DFT results

According to PET-OMat-S (machine-learned potential), PbPtCoU2 (space group Pmc21) has an energy of formation of -0.3 eV per atom.
According to GW (G0W0 from PBEsol), ordered Ta1.5Nb0.5O5 (space group P1) (+1.5% uniaxial strain along [100]) has a theoretical band gap of 4.4 eV.